Calculated properties

RbSnBi (P6$_{3}$mc), Ga substitutional on Sn, 1 out of 8 by AM05 (remark: doubtful: it includes the strain energy of another functional's geometry) → ΔE$_{sub}$ 0.53 eV
PtSi$_{4}$P$_{4}$ (P1), B substitutional on Si (site 4 of 4), 1 out of 16 by r2SCAN+SOC (remark: doubtful: it includes the strain energy of another functional's geometry) → ΔE$_{sub}$ 0.57 eV
BeLa$_{3}$AlS$_{7}$ (P6$_{3}$), P substitutional on S (site 1 of 3), 1 out of 28 by PBEsol → ΔE$_{sub}$ 3.28 eV
Mo$_{3}$VSeTe$_{7}$ (P3m1), I substitutional on Te (site 6 of 7), 1 out of 21 by r2SCAN+rVV10 → ΔE$_{sub}$ -0.11 eV
Sr$_{2}$Cu$_{4}$AlGe$_{3}$ (C222), Ni substitutional on Cu (site 3 of 3), 1 out of 12 by PET-OMat-S (machine-learned potential) → ΔE$_{sub}$ -0.38 eV
iron(II,III) oxide (Amm2), Ga substitutional on Fe (site 1 of 2), 1 out of 18 by HSE06 (remark: doubtful: the cell isn't fully relaxed) → ΔE$_{sub}$ -0.99 eV
HfZrTi$_{4}$N$_{6}$ (P3m1), C substitutional on N (site 2 of 6), 1 out of 24 by r2SCAN+D3(BJ) → ΔE$_{sub}$ 1.54 eV
rhombohedral nickel carbide, N substitutional on C, 1 out of 8 by PBEsol → ΔE$_{sub}$ -0.24 eV